| Crystal | Symmetry | Functional | Result |
|---|---|---|---|
| tetragonal CuPdCaP₂ | #119 | PBEsol | density of states N(E) averaged over approximately E_F ± 0.2 eV 0.213 states/eV per atom; Voigt–Reuss–Hill shear modulus 55.66 GPa; Young's modulus E in the Hill approximation 144.0 GPa; elastic constant C11 190.6 GPa; elastic constant C12 54.80 GPa; elastic constant C13 89.76 GPa |
| monoclinic SnAg₂MgSSe₃ | #8 | PBEsol | lowest zone-center optical phonon frequency (negative if imaginary) 31.91 cm-1 |